Simulation summary

Formula	Symmetry	Functional	Calculated energy gap [eV]
SrRh2O4	Pmmn	DFT (r2SCAN)	1.6
KMoO$_3$F	#11	DD-r2SCANH with spin-orbit coupling	6.7
Cu$_2$SiTe$_3$	#9	hybrid DFT (HSE06)	0.9
La4O5S	P-3m1	hybrid DFT (HSE06)	4.3
CsLiRe$_2$O$_8$	#147	r2SCAN+rVV10	4.8
LaPaO$_4$	#166	hybrid DFT (HSE06)	5.0
MgCN$_2$	#194	hybrid DFT (HSE06)	5.0
BaPt$_3$Se$_4$	#83	hybrid DFT (HSE06)	1.5